Simulation summary

When an In atom (bonded to 5 O; 3.04 Å from the defect) at interstitial H (charge +1; as a hydroxyl; nearest metals Ga at 2.6 Å, In at 2.6 Å, In at 2.6 Å, In at 3.0 Å and Zn at 3.2 Å) in amorphous oxide with a metal composition of In:Ga:Zn = 3:1:1 is calculated with DFT-r2SCAN (remark: such values missed their lab check, which had only other elements; a learned potential made the glass), the QCC C_Q for In-115 is 275 MHz and the ηQ is 0.35. We ran LAK ΔSCF on r2SCAN geometries on a Ga atom (neighbours O at 1.80, 1.85, 1.89 and 1.89 Å; nearest metal Ga at 2.91 Å; 2.92 Å from the defect) at interstitial H (charge +1; as a hydroxyl; nearest metals Ga at 2.6 Å, Zn at 2.6 Å, Ga at 2.6 Å, Ga at 2.9 Å and Ga at 3.3 Å) in amorphous oxide with a metal composition of In:Ga:Zn = 2:3:1 (remark: not checked against measurements; a learned potential made the glass; without the cell's charged background, about 0.2 eV higher per unit of positive charge) and found that its XPS chemical shift ΔEb of the Ga 2p level relative to its mean in the defect-free film is 0.55 eV. When Hf-site W in ordered Hf0.5Zr0.5O2 (Cmmm) is calculated with DFT-r2SCAN (remark: the spin is unsure), the W local moment for q = -1 (PAW sphere) is 2.42 μ_B. When the band of the O-H stretch of hydrogen-bonded OH bonded to two Al (the lower in wavenumber of 2 such; one mode per cell) at the reacting site after the step O-H* + SiMe3(NMe2) → O-SiMe3* + HNMe2 on hydroxylated α-Al2O3(0001) slab bearing 15.3 bridging OH per square nanometer of surface (lateral cell size 1.4 nm²) is calculated with r2SCAN+rVV10 (remark: the product may have lower forms), the d_avg of the bonds involved in the stretching mode is 0.965 Å, the k∥ (Cartesian, interatomic, along the bond) is 46.6 eV/Å² and the H···O H-bond distance is 2.00 Å. We ran HSE06 on r2SCAN geometries on an O atom (bonded to 2 In and 2 Ga; to 2 In and 1 Ga without the defect; 2.80 Å from the defect) at interstitial H (charge -1; as H on metal; nearest metals Zn at 1.8 Å, In at 1.9 Å, Zn at 2.7 Å, Ga at 2.7 Å and In at 2.8 Å) in a-InGaZnO4 at a low density of 5.24 g/cm³ (remark: such values missed their lab check; a learned potential made the glass; usually not the lowest form at this charge; includes a lasting rearrangement of the glass) and found that its electric quadrupole coupling constant C_Q of the O-17 nucleus is 5.02 MHz. We ran r2SCAN+rVV10 on a free-standing (001) film of 6 cation layers cut from polar orthorhombic (Pca21) HfO2 (polar axis c, with 3 H2O taken up on each face and 1 × (H⁺ taken off on the positive face and H⁺ added on the negative face) per 26 Å² cell) (remark: not checked against measurements) and found that its effective coordination number in cation layer 1, counted from the positively polarized surface is 6.7, its effective coordination number in cation layer 2, counted from the positively polarized surface is 6.8, its effective coordination number in cation layer 3, counted from the positively polarized surface is 6.8, its effective coordination number in cation layer 4, counted from the positively polarized surface is 6.8, its effective coordination number in cation layer 5, counted from the positively polarized surface is 6.8 and its effective coordination number in cation layer 6, counted from the positively polarized surface is 6.9. We ran r2SCAN with HSE06 band edges on Ge-site Au in zinc-blende Ge0.5Si0.5 (F-43m) (remark: a further charge may be stable) and found that its highest thermodynamically stable charge state is 0.00 e. We ran ωB97M(2)//PBE0-D3(BJ) on the gas-phase reaction Sn(NEt2)4 + NH3 → Sn(NH2)(NEt2)3 + HNEt2 (remark: not checked against measurements; the barrier from the reactants' complex may be much higher) and found that its single-step enthalpy of the transition state relative to separated reactants at 298 K is 43.1 kJ/mol.